| crystal | space group | case | functional | n(0) (IPA) | zero-frequency birefringence at the independent-particle level |
|---|---|---|---|---|---|
| InCuBaSe3 | Cmcm | gap: HSE06, wavelength: 589, thickness: 500 | r2SCAN with independent particles and HSE06's gap, at long wavelengths | 2.95 | 0.047 |
| SrSeBr | P21/c | gap: HSE06, wavelength: 589, thickness: 500 | r2SCAN with independent particles and HSE06's gap, at long wavelengths | 2.30 | 0.514 |
| Ca3AsCl3 | Pm-3m | gap: G0W0, wavelength: 589, thickness: 500 | r2SCAN with independent particles and G0W0's gap, at long wavelengths | 1.91 | 0.000 |
| ordered Mg0.5Cd0.5O | Fd-3m | gap: HSE06, wavelength: 589, thickness: 500 | r2SCAN with independent particles and HSE06's gap, at long wavelengths | 1.98 | 0.000 |